Computed values

According to r2SCAN molecular dynamics, one impact of a neutral 50 eV Ar atom on clean Si₀.₅Ge₀.₅(100) with the p(2×2) buckled-dimer reconstruction (incident at 30° from the normal, on a line that passes 1.60 Å from Ge 1.5 Å below the top and 0.75 Å from Ge 2.9 Å below the top, slab at 0 K) (remark: one trajectory, not a mean) has a kinetic energy of the atoms that stay (at the run's end, after 517 fs) of 4.02 eV, a gain in potential energy (at the run's end, after 517 fs) of 7.60 eV and an energy carried off by the damping that stands for the surrounding solid (at the run's end, after 517 fs) of 22.86 eV.